Simulation summary

- SiH3F* → SiH2F* + H* on the Si-terminated (10-11) surface of hexagonal MoSi2: harmonic transition-state theory on RPBE//rev-vdW-DF2 (remark: the surface itself rearranges; a pose with a barely broken bond is lower; the saddle is mainly another motion than the bond's breaking) log10 of the backward rate constant in s⁻¹ (300 °C, per site at unit coverages) 6.4
- HI(a) → H(a) + I(a) on the Mo(110) surface predosed with oxygen to a coverage of 10.7 atoms/nm², 1.12 nm² cell: harmonic transition-state theory on rev-vdW-DF2 (remark: this method missed its lab check on clean surfaces' barriers; the layer rearranges into a lower form than its reference; the layer has a lower arrangement that the search missed; the saddle is mainly another motion than the bond's breaking) log10 of the backward rate constant in s⁻¹ (300 °C, per site at unit coverages) -3.9
- step in which adsorbed N2H4 and adsorbed F react to give adsorbed NH2NH and adsorbed HF on Ru(0001): harmonic transition-state theory on optB88-vdW//rev-vdW-DF2 (remark: the same calculation in rev-vdW-DF2 missed its lab check on barriers; a lower minimum than the products' lies just after the saddle) log10 of the backward rate constant in s⁻¹ (300 °C, per site at unit coverages) 9.7
- reaction SiC* → C* + Si* on Si-terminated TaSi2(10-12): harmonic transition-state theory on RPBE//rev-vdW-DF2 (remark: the surface itself rearranges; the saddle has no imaginary mode on a rigid slab) log10 of the backward rate constant in s⁻¹ (300 °C, per site at unit coverages) 10.3
- dissociation of adsorbed SiH4 to adsorbed SiH3 and H on Rh(111) with 1.3 preadsorbed acetylacetonate ligands per nm², 1.57 nm² cell, acac: acetylacetonate: harmonic transition-state theory on RPBE//rev-vdW-DF2 (remark: a bond is so stretched that an adsorbate may be little more than its pieces; an adsorbed state may be short-lived; the path may rise further; only an estimate, as no saddle converged; further bonds break past the saddle) log10 of the backward rate constant in s⁻¹ (300 °C, per site at unit coverages) -4.8
- step H2O* + Cl* → HCl* + OH* on the Al-terminated (001) facet of the θ phase of CuAl2: harmonic transition-state theory on RPBE//rev-vdW-DF2 log10 of the backward rate constant in s⁻¹ (300 °C, per site at unit coverages) 9.4
- the reaction SiC* → C* + Si* on Si-terminated C54-TiSi2(111): harmonic transition-state theory on rev-vdW-DF2 (remark: this method missed its lab check on barriers; the surface itself rearranges) log10 of the backward rate constant in s⁻¹ (300 °C, per site at unit coverages) 7.2
- reaction of adsorbed AlH(CH3)2Cl with adsorbed TiCl3 to give adsorbed Al(CH3)2Cl and adsorbed TiHCl3 on Al-terminated γ-TiAl(110): harmonic transition-state theory on RPBE//rev-vdW-DF2 (remark: the barrier may be far too high, as the path may not begin at the reactant's lowest pose; the path may not begin at the reactant's pose; no saddle, as the path falls straight to the products) log10 of the backward rate constant in s⁻¹ (300 °C, per site at unit coverages) 3.4
- the reaction NH3* + Cl* → NH2* + HCl* on Ni/Si-terminated NiSi(010) (axes b < a < c): harmonic transition-state theory on optB88-vdW//rev-vdW-DF2 (remark: the same calculation in rev-vdW-DF2 missed its lab check on barriers) log10 of the backward rate constant in s⁻¹ (300 °C, per site at unit coverages) 12.8